At the HSE03 level, YScIn2N4 [Cm, No. 8] shows a calculated band gap of 1.93 eV. According to vdW-DF2, ordered Ba0.25Ca0.75S [Cmmm, No. 65] has a calculated band gap of 2.31 eV. According to DFT-r2SCAN, Mg2ZnS3 [P-3m1, No. 164] (on the lattice of Mg2ZnSe3) has a calculated band gap of 1.89 eV. At the r²SCAN+D3(BJ)-ATM level, Ba2SnF8 [C2/m] shows a calculated band gap of 5.41 eV. According to DFT-HSE06, titanium(IV) nitride [C2/m, No. 12] (on the lattice of Hf3N4) has a calculated band gap of 1.36 eV. Experimentally, unstrained Ti3N4 (phase not stated) has an optical gap of 0.93 eV. At the sX-LDA level, InAu2AsS4 [P1, No. 1] (on the lattice of InAu2AsSe4) shows a calculated band gap of 1.75 eV. According to DFT (LDA), ordered Na0.5Li1.5BF5 [C2/m, No. 12] (+0.5% biaxial strain in the (001) plane) has a calculated band gap of 7.07 eV. According to HISS, Zr2BiSb [R3m, No. 160] (-0.75% uniaxial strain along [0001]) has a calculated band gap of 0.00 eV.